Calculated properties

ordered Ta1.5Nb0.5Mo (P4/mmm, #123) was studied in GGA-PBEsol (remark: without LO-TO splitting), where its highest zone-center phonon frequency equals 225 cm⁻¹. Au2CaSr2 (P4/mbm, #127) was studied in MACE-MPA-0 (machine-learned potential) (remark: without LO-TO splitting), where its highest zone-center phonon frequency equals 134 cm⁻¹. Within MACE-MPA-0 (machine-learned potential), Al3Co2Ti (P4/mmm, #123) (remark: without LO-TO splitting) is found to have a highest zone-center phonon frequency of 364 cm⁻¹. Within PET-MAD-S 1.6 (machine-learned potential), SrCu2Sn (R-3m) (remark: without LO-TO splitting) is found to have a highest zone-center phonon frequency of 201 cm⁻¹.